Calculated properties

Within r2SCAN+rVV10 shifted to the HSE06 gap, SrHgGa2Cl8 (R-3) is found to have an ordinary-ray index of refraction at a wavelength of 589 nm of 1.81 and an index of refraction along c at a wavelength of 589 nm of 1.84.
orthorhombic perovskite cadmium titanate (Pnma) was studied in r2SCAN shifted to the HSE06 gap, where its RI at 589 nm (along a) equals 2.48, its index of refraction for b-polarized light (589 nm) equals 2.46 and its index of refraction along c at a wavelength of 589 nm equals 2.47.
Within r2SCAN shifted to the HSE06 gap, CsRe(H3PO4)(HPO4)2 (P-1) is found to have a principal refractive index at 589 nm (26° from b) of 1.61, a principal refractive index at 589 nm (20° from a) of 1.63 and a principal index of refraction at λ = 589 nm with vibration direction 27° from c of 1.83.
Ba3Tm2O5Cl2 (I4/mmm) was studied in r2SCAN shifted to the HSE06 gap, where its ordinary-ray index of refraction at a wavelength of 589 nm equals 1.90 and its index of refraction along c at a wavelength of 589 nm equals 1.91.
C12H12N2O2S2 (P21/c) was studied in r2SCAN+rVV10 shifted to the HSE06 gap, where its principal refractive index at 589 nm (16° from a) equals 1.75, its index of refraction for b-polarized light (589 nm) equals 2.04 and its principal index of refraction at λ = 589 nm with vibration direction 18° from c equals 2.15.
Within r2SCAN shifted to the HSE06 gap, SrCuPuS3 (Cmcm) is found to have a RI at 589 nm (along a) of 2.13, an index of refraction for b-polarized light (589 nm) of 2.52 and an index of refraction along c at a wavelength of 589 nm of 2.87.
Within r2SCAN+rVV10 shifted to the HSE06 gap, KLi2SbI6 (R-3) is found to have an ordinary-ray index of refraction at a wavelength of 589 nm of 2.42 and an index of refraction along c at a wavelength of 589 nm of 2.30.
Sr5Ta4O15 (P-3c1) was studied in r2SCAN shifted to the HSE06 gap, where its ordinary-ray index of refraction at a wavelength of 589 nm equals 2.09 and its index of refraction along c at a wavelength of 589 nm equals 1.99.
Na2TlBiSe4 (P2/m) was studied in r2SCAN+rVV10 shifted to the HSE06 gap, where its n(589 nm) nearly ⊥ bc equals 3.17, its principal index of refraction at λ = 589 nm with vibration direction 7° from c equals 3.18 and its index of refraction for b-polarized light (589 nm) equals 3.39.
silver hexafluorophosphate (R-3m) was studied in r2SCAN+rVV10 shifted to the HSE06 gap, where its ordinary-ray index of refraction at a wavelength of 589 nm equals 1.49 and its index of refraction along c at a wavelength of 589 nm equals 1.50.
Within r2SCAN+rVV10 shifted to the HSE06 gap, K3Na2AuP2 (P63/mmc) is found to have an ordinary-ray index of refraction at a wavelength of 589 nm of 2.63 and an index of refraction along c at a wavelength of 589 nm of 3.73.
VSiO(PO4)2 (P4/ncc) was studied in r2SCAN+U shifted to the HSE06 gap, where its ordinary-ray index of refraction at a wavelength of 589 nm equals 1.65 and its index of refraction along c at a wavelength of 589 nm equals 1.78.
Ba2Be2UO6 (R-3m) was studied in r2SCAN+U shifted to the HSE06 gap, where its ordinary-ray index of refraction at a wavelength of 589 nm equals 1.96 and its index of refraction along c at a wavelength of 589 nm equals 1.97.
Within r2SCAN+rVV10 shifted to the HSE06 gap, RbInBr2 (P4/mmm) is found to have an ordinary-ray index of refraction at a wavelength of 589 nm of 2.23 and an index of refraction along c at a wavelength of 589 nm of 2.21.
K3PH6 (Cmc21) was studied in r2SCAN shifted to the HSE06 gap, where its RI at 589 nm (along a) equals 1.70, its index of refraction for b-polarized light (589 nm) equals 1.77 and its index of refraction along c at a wavelength of 589 nm equals 1.68.
Bi2ZnSe4 (C2/m) was studied in r2SCAN shifted to the HSE06 gap with spin–orbit coupling, where its principal index of refraction at λ = 589 nm with vibration direction 16° from c equals 4.49, its index of refraction for b-polarized light (589 nm) equals 5.31 and its principal refractive index at 589 nm (10° from a) equals 5.36.
MgCdGe2As4 (I-4) was studied in r2SCAN+rVV10 shifted to the HSE06 gap, where its ordinary-ray index of refraction at a wavelength of 589 nm equals 4.25 and its index of refraction along c at a wavelength of 589 nm equals 4.54.
Within r2SCAN+rVV10 shifted to the HSE06 gap, BaAs2Te4 (Fdd2) is found to have a RI at 589 nm (along a) of 4.04, an index of refraction for b-polarized light (589 nm) of 5.08 and an index of refraction along c at a wavelength of 589 nm of 3.61.
Within r2SCAN shifted to the HSE06 gap, benitoite-type KCdP3O9 is found to have an ordinary-ray index of refraction at a wavelength of 589 nm of 1.56 and an index of refraction along c at a wavelength of 589 nm of 1.58.
Within r2SCAN shifted to the HSE06 gap, Pb4ScTa3O13 (R3m) is found to have an ordinary-ray index of refraction at a wavelength of 589 nm of 2.39 and an index of refraction along c at a wavelength of 589 nm of 2.45.
Within r2SCAN+rVV10 shifted to the HSE06 gap, LaBr2Cl (P21/m) is found to have a principal refractive index at 589 nm (30° from a) of 2.00, a principal index of refraction at λ = 589 nm with vibration direction 56° from c of 2.03 and an index of refraction for b-polarized light (589 nm) of 2.06.
CsLuTe2 (P63/mmc) was studied in r2SCAN+rVV10 shifted to the HSE06 gap, where its ordinary-ray index of refraction at a wavelength of 589 nm equals 2.78 and its index of refraction along c at a wavelength of 589 nm equals 2.63.
zinc acetate dihydrate (C2/c) was studied in r2SCAN+rVV10 shifted to the HSE06 gap, where its RI at 589 nm (along a) equals 1.49, its index of refraction for b-polarized light (589 nm) equals 1.58 and its index of refraction along c at a wavelength of 589 nm equals 1.64.
Zn2MnTeO6 (C2/c) was studied in r2SCAN+U shifted to the HSE06 gap, where its index of refraction for 589 nm light polarized perpendicular to the bc-plane equals 1.96, its index of refraction for b-polarized light (589 nm) equals 2.00 and its index of refraction along c at a wavelength of 589 nm equals 2.03.